First-principles data

- clean NiAl(110), Ti atom (bonded to 4 N, and to 2 Ni of the surface) of intact adsorbed Ti(NMe2)4, θ = 1.08 nm⁻²: r²SCAN on r²SCAN+rVV10 geometries ground-state Bader charge of Ti 1.95 e, Ti Bader charge (core-hole state, incl. hole charge) 1.54 e, screening electrons gained by the adsorbate with the core hole (Bader count, which overstates charge transfer) 1.12